{"formula": "Ga2 Ti4 Zn5", "sg": "P2/m", "xc": "r²SCAN", "Ti 3d electron count per atom (filled states)": 3.1, "titanium 3d band centre (filled states only, Fermi level at zero) [eV]": -1.43, "Zn 3d electron count per atom (filled states)": 9.9, "zinc 3d band centre (filled states only, Fermi level at zero) [eV]": -7.35, "Ga 4s electron count per atom (filled states)": 1.2, "gallium 4s band centre (filled states only, Fermi level at zero) [eV]": -7.11}
{"formula": "Ir2 La1 Ta2", "sg": "I4/mmm", "xc": "r²SCAN", "La 5d electron count per atom (filled states)": 2.2, "lanthanum 5d band centre (filled states only, Fermi level at zero) [eV]": -2.41, "La 4f electron count per atom (filled states)": 0.2, "lanthanum 4f band centre (filled states only, Fermi level at zero) [eV]": -2.03, "Ta 5d electron count per atom (filled states)": 3.9, "tantalum 5d band centre (filled states only, Fermi level at zero) [eV]": -3.01}
{"formula": "F7 Ge1 La1", "sg": "P2_1/c", "xc": "r²SCAN", "La 5d electron count per atom (filled states)": 0.8, "occupied La 5d band centre relative to the VBM [eV]": -2.08, "La 4f electron count per atom (filled states)": 0.2, "occupied La 4f band centre relative to the VBM [eV]": -1.23, "Ge 4s electron count per atom (filled states)": 0.5, "occupied Ge 4s band centre relative to the VBM [eV]": -6.51}
{"formula": "C10H13Cl3CoN4", "sg": "Cc", "xc": "r²SCAN+rVV10", "H 1s electron count per atom (filled states)": 0.6, "occupied H 1s band centre relative to the VBM [eV]": -6.89, "Cl 3p electron count per atom (filled states)": 5.6, "occupied Cl 3p band centre relative to the VBM [eV]": -2.57}